{"formula": "quartz (silicon dioxide)", "sg": "P3221", "case": "complex of S incorporated on the O sublattice and a missing O atom, spin state with total moment 1 μB for defect charge -1 and 0 μB for defect charge -2, metastable form of the defect at charge -2", "xc": "DFT (r2SCAN)", "remark": "the same atoms are lower as another defect; one charge would lose its carrier to a band; such energies were too low in their lab check", "E_abs for electron photoemission to the conduction band from q = -2 (vertical) [eV]": 1.64, "E_em for hole capture at q = -2 (vertical, if radiative) [eV]": 4.97}
{"formula": "indium gallium zinc oxide (InGaZnO4)", "sg": "P2/m", "case": "P incorporated on the O sublattice, cation-ordered model, O sublattice site surrounded by 2 Ga + 2 Zn at 2.03 Å on average, spin moment 0 μB at charge +1 and 1 μB at charge 0, higher-energy local minimum at charge +1", "xc": "DD-r2SCAN", "remark": "one charge is never the lowest (negative U); such values missed their lab check", "E_abs for electron photoemission to the conduction band from q = 0 (vertical) [eV]": 2.93, "E_em for hole capture at q = 0 (vertical, if radiative) [eV]": 1.16}
{"formula": "wurtzite gallium(III) nitride", "case": "complex of As incorporated on the N sublattice and a missing Ga atom, net spin moment: 1 μB for charge 0, 0 μB for charge -1", "xc": "DFT (r2SCAN)", "remark": "the same atoms are lower as another defect; it has rearranged away from the named sites; one charge is never the lowest (negative U); such energies were too low in their lab check", "E_abs for electron photoemission to the conduction band from q = -1 (vertical) [eV]": 1.57, "E_em for hole capture at q = -1 (vertical, if radiative) [eV]": 0.79}
{"formula": "α-aluminium oxide", "sg": "R-3c", "case": "Br incorporated on the O sublattice, net spin moment: 1 μB for charge 0, 0 μB for charge -1", "xc": "hybrid DFT (HSE06)", "remark": "one charge is never the lowest (negative U); such energies were too low in their lab check", "E_abs for electron photoemission to the conduction band from q = -1 (vertical) [eV]": 2.74, "E_em for hole capture at q = -1 (vertical, if radiative) [eV]": 5.37}